Computed values

[DFT-HSE06] InGaZnO4 in P2/m, Li on Zn's site next to a vacancy of In, an ordered alloy (remark: Li_Zn–v_In(0) can rearrange into a lower defect; the host may rearrange around Li_Zn–v_In(0); the host may rearrange around Li_Zn–v_In(-1); Li_Zn–v_In can rearrange into a lower defect): (−/0) CTL above the VBM = 0.99 eV, (−/0) CTL below the CBM = 1.99 eV
[DFT-r2SCAN] Bi2Nb3S6 in P63/mcm, (10-10) surface, ending in NbS2 over BiNbS2: workfunction = 4.4 eV
[r2SCAN+rVV10] InAsSe3 in Cmc2_1, (010)-oriented surface, terminated by Se over Se and As, from the bulk band edges: ionization energy = 5.7 eV
[r2SCAN with HSE06 band edges] CaGa2S4 (calcium gallium sulfide) in Fddd, calcium-on-gallium antisite (Ca(Ga)), site multiplicity 32, Wyckoff letter h, frac. coords 0.09 0.3 0.25 (remark: further charges may be stable): (−/0) CTL above the VBM = 1.00 eV, (−/0) CTL below the CBM = 2.95 eV
[DFT-r2SCAN] A15 Nb3Rh, (100)-oriented surface, terminated by half a layer of Nb over Nb2Rh: workfunction = 4.1 eV
[DFT-r2SCAN] Ca0.25Y0.75B6 in Pm-3m, statistically disordered mixed crystal: formation enthalpy = -0.5 eV atom⁻¹
[r2SCAN+rVV10 with HSE06 band edges] chalcopyrite CdSiSb2, phosphorus atom occupying a silicon lattice site (P(Si)), under the most favorable growth conditions for the defect (remark: further charges may be stable): defect formation energy ΔHD,q (q = +1, EF = EV) = 0.81 eV, defect formation energy ΔHD,q (q = 0, EF = EV) = 1.47 eV, defect formation energy ΔHD,q (q = -1, EF = EV) = 2.12 eV, defect formation energy ΔHD,q (q = -2, EF = EV) = 3.27 eV, defect formation energy ΔHD,q (q = -3, EF = EV) = 4.39 eV
[DFT-r2SCAN] Ba3Sc2Cr2As2O5 in I4/mmm, neutral chromium-site vacancy (V(Cr)), Cr-rich chemical potentials: defect formation energy without geometry optimisation = 1.46 eV, ΔM_tot = 2.6 μB